Calculated properties

Compound, Symmetry, Method, Average volume per atom [Å³/atom]
ordered ZrS₀.₅Se₀.₅Te, "Imm2, No. 44", LDA, 27.2
MgZn5S4Se2, P3m1, r2SCAN, 21.1
ordered K₀.₅Rb₁.₅LiBi, "Pm, No. 6", MACE-MPA-0 (machine-learned potential), 40.9
La2AuZn, Pm, r2SCAN, 27.6